According to GGA-PBEsol, CoIr₉Ru₂ (P4/mmm) (biaxial ε_∥ = -1.2%, (001) plane) has a lattice constant a of 3.749 Å, a lattice constant c of 11.49 Å, a density of 20.47 g/cm³, a mean distance to the nearest neighbour of 2.651 Å, a shortest distance from Co to its first shell of neighbours of 2.651 Å and a longest distance from Co to its first shell of neighbours of 2.663 Å.